cadmium telluride (CdTe), tellurium divacancy, charge +2; r²SCAN; Cd Bader charge averaged over 2 atoms located 5.1 Å from the center of the defect: 0.59 e; Cd Bader charge averaged over 2 atoms located 5.3 Å from the center of the defect: 0.61 e; Te Bader charge averaged over 2 atoms located 5.4 Å from the center of the defect: -0.59 e; Bader charge of one Cd atom 5.7 Å from the defect center: 0.57 e; Bader charge of one Te atom 6.4 Å from the defect center: -0.58 e; Bader charge of one Te atom 6.9 Å from the defect center: -0.58 e